First-principles data

According to LAK on r2SCAN geometries, a Ga atom (bonded to 4 O; 2.30 Å from the defect) at an O vacancy with one H 3.1 Å away (charge -1; as H on metal; the missing O was bonded to 3 Ga; the metals nearest to the vacant site are Ga at 1.6 Å, Ga at 2.3 Å, Ga at 2.6 Å, Ga at 3.0 Å and Zn at 3.2 Å) in amorphous In-Ga-Zn oxide (In:Ga:Zn = 1:4:1) (remark: such values missed their lab check; a learned potential made the glass; it may ionize in a larger cell; metals trap two of the electrons, and in HSE06 such forms are almost never as stable as charge +1; includes a lasting rearrangement of the glass) has a gallium-71 quadrupolar coupling C_Q of -14.6 MHz.
At the LAK ΔSCF on r2SCAN geometries level, an In atom (neighbours O at 2.06, 2.07, 2.09 and 2.09 Å; H at 1.86 Å; nearest metal Ga at 3.21 Å; 1.86 Å from the defect) at interstitial H (charge -1; as H on metal; nearest metals In at 1.9 Å, In at 2.0 Å, Ga at 2.7 Å, In at 3.1 Å and Zn at 3.2 Å) in amorphous In-Ga-Zn oxide (In:Ga:Zn = 2:3:1) (remark: not checked against measurements; a learned potential made the glass; usually not the lowest form at this charge; includes a lasting rearrangement of the glass; without the cell's charged background, about 0.2 eV higher per unit of positive charge) shows an In 3d core-level binding energy shift relative to the In average in the defect-free film of -0.47 eV.
At the optB88-vdW on rev-vdW-DF2 geometries level, an ordered monolayer of the phosphonic acid C6H2F5O3P (R-PO(OH)2 → RPO3H* + ½ H2, R = pentafluorophenyl) on clean Ru(0001) (molecular coverage 3.97 nm⁻², 2 per periodic cell) (remark: not checked against measurements; noisy by about 0.05 eV) shows a WF of the uncoated surface of 5.32 eV.
At the optB88-vdW//rev-vdW-DF2 level, SiHCl3(ads) → SiHCl2(ads) + Cl(ads) on Si-terminated TaSi2(10-12), N(CH3)2-precovered at 3.9 nm⁻² (in-plane cell area 1.53 nm²) (remark: the same calculation in rev-vdW-DF2 missed its lab check on clean surfaces' barriers; the barrier may be too low, as DFT didn't follow the whole path) shows an activation energy from the adsorbed reactant of 1.12 eV and a transition-state energy relative to the gas-phase reactant of 0.64 eV.
According to ωB97M-V/SMD//B3LYP-D4, the transition state in the aqueous cleavage of the Si-O bond of Si(CH=CH2)(CH3)2-OSiH3 (a cluster model of a silylated oxide or low-k film) by acid hydrolysis with H3O⁺ (3 further explicit waters, etchant at 1 mol/L, direct path with no adduct; at this point: Si-O forms, Si-O breaks and H transfer) has a WBI of the Si–O bond to the leaving group of 0.51, a charge of the central Si in Knizia's intrinsic atomic orbital scheme of 1.52 e, an IAO charge on the leaving O of -0.84 e and a Wiberg bond index (WBI) for the incipient Si–O bond of 0.07.
At the ωB97M-V/SMD//B3LYP-D4 level, Ga–P bond cleavage in Ga(OH)2(H2O)-PH2 (a cluster model of GaP) by H3PO4 in aqueous solution (microsolvated with 1 extra explicit H₂O, c(etchant) = 1 mol L⁻¹, new group adds to the metal first) (remark: this method missed its lab check; the change with temperature is unreliable; the metal has fewer neighbors than in many solids, so may react far more easily than its film; the metal may hold too few waters; ωB97M-V's barriers on metals are below measured ones) shows an effective activation Gibbs energy at 80 °C (maximum rise above the lowest preceding minimum, reactants included) of 63.3 kJ mol⁻¹, a log10(k_Eyring/s⁻¹) per bond at 80 °C with 1 mol/L etchant of 3.5, an effective activation Gibbs energy at 160 °C (maximum rise above the lowest preceding minimum, reactants included) of 62.9 kJ mol⁻¹ and a log10(k_Eyring/s⁻¹) per bond at 160 °C with 1 mol/L etchant of 5.4.
According to rev-vdW-DF2, the SiH3Cl* → SiH3* + Cl* step on Si-terminated CoSi2(111) at an acetylacetonate (acac) precoverage of 3.4 nm⁻² (1.49 nm² cell, acac: acetylacetonate) (remark: this method missed its lab check on clean surfaces' barriers; the layer has a lower arrangement that the search missed; the surface itself rearranges; the layer rearranges into a higher form than its reference, and a lower one may exist; only an estimate, as no saddle converged) has an activation energy from the adsorbed reactant of 0.64 eV and a transition-state energy relative to the gas-phase reactant of 0.41 eV.
At the r2SCAN ΔSCF on r2SCAN+rVV10 geometries level, a surface O atom (bonded to 2 Hf, and to Si of the adsorbate; accepting an H bond from O; 0.2 Å below the adsorbate-free surface's top heavy atom) beside intact adsorbed SiF4 on hydroxylated monoclinic HfO2 (001) facet with 7.6 μ-OH groups per nm² (adsorbed at an areal density of 0.95/nm²) (remark: its lab check passed, but had no case like this) shows an E_B(O 1s) (adsorbate-free surface E_vac = 0, calibrated to one experimental line) of 536.44 eV, an O 1s chemical shift referenced to the substrate's own O 1s line of 1.14 eV, an initial-state O 1s chemical shift referenced to the substrate signal of 0.38 eV and an O 1s core-level shift from the substrate line (final-state part only) of 0.76 eV.
According to LC-ωPBE-D3(BJ)/SMD//B3LYP-D4, the aqueous cleavage of the Si-O bond of Si(CH=CH2)(CH3)2-OSiH3 (a cluster model of a silylated oxide or low-k film) by OH⁻ (3 extra explicit H2O, [etchant] = 1 M, associative pathway) (remark: this method missed its lab check) has a ΔG of the reactant complex vs. separated reactants (25 °C) of 37.4 kJ mol⁻¹, a Gibbs free energy of the first transition state (Si-O bond formation) relative to the separated reactants at 25 °C of 71.0 kJ mol⁻¹, a ΔG of the adduct intermediate with respect to the separate reactants at 25 °C of 63.6 kJ mol⁻¹, a Gibbs free energy of TS2 (Si–O bond cleavage) relative to the separated reactants at 25 °C of 69.3 kJ mol⁻¹ and a relative free energy of the product complex (PC) at 25 °C, with the sum of the isolated reactants set to zero of 5.0 kJ mol⁻¹.
At the harmonic transition-state theory on optB88-vdW//rev-vdW-DF2 level, N(CH3)2(ads) → CH3NCH2(ads) + H(ads) on Si-terminated Mo5Si3(110) (remark: the same calculation in rev-vdW-DF2 missed its lab check on barriers) shows a base-10 logarithm of the forward reaction rate constant in s⁻¹ at 200 °C of -2.3, a base-10 logarithm of the forward reaction rate constant in s⁻¹ at 300 °C of 0.4, a base-10 logarithm of the forward reaction rate constant in s⁻¹ at 400 °C of 2.3 and a log10 of the reverse rate constant in s⁻¹ at 300 °C, per site at unit coverages of -2.0.
At the ωB97M-V//ωB97X-D3(BJ) level, the gas-phase protolysis InF3 + CH3SH → In(CH3S)F2 + HF (remark: this method missed its lab check on activation energies; the saddle lies below the separated products) shows an enthalpy of activation at 298 K (singlet pathway, from separated reactants) of -65.1 kJ mol⁻¹.
According to HSE06 ΔSCF on r2SCAN+rVV10 geometries, an Al atom (bonded to 2 C and Cl, and to F of the surface) of intact adsorbed AlMe2Cl on 2×1-reconstructed Si(100) slab with both atoms of every dimer singly F-terminated (adsorbed at an areal density of 0.85/nm²) (remark: not checked against measurements; at best metastable, as a reacted form is lower) has a ΔE_B(Al 2p3/2) relative to gaseous Me2AlCl (reference Al bound to 2 C and Cl) of -0.92 eV.
According to PBEsol (partly with r2SCAN force constants) + T-matrix and Boltzmann transport, As on O's site in ZnInGaO4 (R3m) (ordered model, (1 Ga + 3 Zn)-coordinated O site, charge -1, no free-carrier scattering, 1e20 defects/cm³, 300 K, relaxation-time approximation) (remark: the same calculation in r2SCAN missed its lab check on dopants that give free carriers; the defect's scattering is probably a little low; the change in the bonds probably reaches beyond the atoms calculated; the real, disordered material conducts heat much less well) has a frequency below which phonons contribute 50% of κ_L of 1.2 THz and a phonon mean free path at 50% cumulative thermal conductivity of 250 nm.
According to r²SCAN, an O atom (bonded to 2 In and 2 Ga; to 1 In and 2 Ga without the defect; 3.66 Å from the defect) at interstitial H (charge -1; as a hydroxyl; nearest metals Ga at 2.5 Å, Ga at 2.6 Å, Ga at 2.8 Å, Ga at 3.0 Å and Ga at 3.2 Å) in In-Ga-O in the amorphous phase (In:Ga at. ratio 1:5) (remark: not checked against measurements; a learned potential made the glass; metals trap two of the electrons, and in HSE06 such forms are almost never as stable as charge +1; includes a lasting rearrangement of the glass; without the cell's charged background, about 0.2 eV higher per unit of positive charge; with the core hole its sign may differ) has an O 1s XPS binding energy shift (initial-state approximation) referenced to the mean of all O sites in the defect-free film of -0.65 eV and an initial-state O 1s core-level binding energy shift relative to the same atom in the defect-free structure of -0.32 eV.
According to PBEsol on HSE06 geometries, F at the O position neighboring Al at the Ti position in anatase TiO2 (I4_1/amd) (charge +1, spin 1/2, about C1 symmetry, nucleus: Al with 5 O at 1.84 to 1.94 Å and 1 F at 1.90 Å, part of the defect, 1.94 Å from the atom with the most spin) (remark: a lower, rearranged state exists) has a Voronoi atomic spin population ρ of -0.005 electrons.
According to HSE06, Br at the N position in c-BN has a shortest Br–B bond length, q = +2 of 1.90 Å, a Br displacement from the ideal lattice site, charge state +2 of 0.01 Å, a shortest Br–B bond length, q = +1 of 1.89 Å, a Br displacement from the ideal lattice site, charge state +1 of 0.05 Å, a shortest Br–B bond length, q = 0 of 1.88 Å and a Br displacement from the ideal lattice site, charge state 0 of 0.07 Å.
At the optB88-vdW//rev-vdW-DF2 level, the WSi2(112) surface reaction Si3H8* → SiH3SiH2SiH2* + H* (tetragonal structure, Si-terminated slab, 9.6 at./nm² of preadsorbed Si) (in-plane cell area 1.24 nm²) (remark: the same calculation in rev-vdW-DF2 missed its lab check on clean surfaces' barriers; the surface itself rearranges) shows a reverse E_a relative to isolated adsorbed products of 1.20 eV.
At the r2SCAN+rVV10 level, the reaction (O)2ZrCl2* + H2O → (O)2ZrCl(OH)* + HCl (co-reactant's ligand exchange; following O-H* + ZrCl4 → O-ZrCl3* + HCl and then O-H* + O-ZrCl3* → (O)2ZrCl2* + HCl; the grafted Zr is bonded to two O and one OH of the surface) on a-SiO2 slab with a surface OH concentration of 4.1 per nm² (in-plane supercell area of 1.45 nm²) (remark: one patch of a glass that a learned potential made) shows a slab HOMO energy vs. vacuum after reaction (any gas-phase product removed) of -8.32 eV, a vacuum-referenced LUMO level of the slab after the step and desorption of any gaseous product of -2.41 eV and a μ_after − μ_before for the surface in this step (per cell, outward component, without any gaseous product) of 0.03 e Å.
According to HSE06 on r2SCAN geometries, a Ga atom (bonded to 5 O at 1.86 to 2.06 Å) in In-Ga-O in the amorphous phase (In:Ga at. ratio 1:2) (pristine structure from quench run 6) (remark: such values missed their lab check; a learned potential made the glass) has a gallium-71 quadrupolar coupling C_Q of -7.3 MHz.
According to HISS, As at the In position in zinc-blende InP (F-43m) (overall spin moment 1 μB when the defect charge is +1, 0 μB when it is 0) (remark: such values missed their lab check) has a PL FWHM (0 K, electron capture, initial charge +1) of 0.17 eV and a FWHM at 0 K of the luminescence from hole capture by a centre of charge 0 of 0.16 eV.
At the PW6B95-D3(BJ)//ωB97X-D3(BJ) level, the pre-reaction complex of the gas-phase protolysis Zr(OH)2Cl2 + H2O → Zr(OH)3Cl + HCl (multiplicity: singlet) (remark: not checked against measurements) shows a 298 K enthalpy referenced to the isolated reactants of -56.1 kJ mol⁻¹.
According to HSE06 (partly with r2SCAN force constants) + T-matrix and Boltzmann transport, substitutional Zn in C (Fd-3m) (neutral charge state, spin moment 2 μ_B, defect density 1×10²⁰ cm⁻³) (remark: the same calculation in r2SCAN missed its lab check; leaves out scattering by the defect's spin or reorientation; rough, as its spin state depends on the k-points) has an average rate of phonon scattering by defects at 4 THz of 92 ns⁻¹, an average rate of phonon scattering by defects at 6 THz of 150 ns⁻¹, an average rate of phonon scattering by defects at 8 THz of 330 ns⁻¹, an average rate of phonon scattering by defects at 12 THz of 310 ns⁻¹, an average rate of phonon scattering by defects at 16 THz of 160 ns⁻¹ and an average rate of phonon scattering by defects at 24 THz of 130 ns⁻¹.
According to HSE06-D3(BJ)//r2SCAN+rVV10, the reaction SiH2Cl2(g) + H* → SiH2Cl* + HCl(g) (exchange with a surface group; the molecule's Si atom gives one of its own H atoms to the leaving group, and takes the surface's) at a surface Si atom on hydrogen-terminated 4H-SiC(11-20) surface (in-plane supercell area of 1.07 nm²) (remark: its k-points omit Γ, so the gap may be too wide) has a computed HOMO–LUMO gap of the thin slab before reaction (including surface states) of 4.53 eV, a position of the slab's highest filled level on the vacuum scale prior to the reaction step of -5.99 eV, an E_LUMO − E_vac of the slab before reaction of -1.46 eV, a computed HOMO–LUMO gap of the thin slab after reaction (including surface states, any gaseous by-product removed) of 4.52 eV, a slab HOMO energy vs. vacuum after reaction (any gas-phase product removed) of -6.36 eV and a vacuum-referenced LUMO level of the slab after the step and desorption of any gaseous product of -1.84 eV.
At the r²SCAN level, an O vacancy neighboring Al at the La position in A-La2O3 (charge 0, on the O site with 4 La at 2.37 to 2.45 Å, atom: Al with 3 O at 1.84 to 1.86 Å, part of the defect) shows a ground-state Bader charge of Al of 1.28 e.